Calculated properties

LDA on r2SCAN+rVV10 geometries run on a free-standing (001) film of 6 cation layers cut from polar orthorhombic (Pca21) HfO2, polar axis c, 1×2 cell, with 2 × (OH⁻ added on the positive face and H⁺ added on the negative face), doped with 1 Be for Hf and 1 O vacancy per 52 Å² cell, dopants in the middle layers (remark: not checked against measurements; includes a rearrangement of a face) finished: solution energy per Be, taking up wurtzite BeO and giving off monoclinic HfO2 = 1.565 eV per Be